crystal	symmetry	method	V/N [Å³ per atom]
orthorhombic Cl₄Sc₄Se₃Te	Fmm2, orthorhombic	rev-vdW-DF2	25.6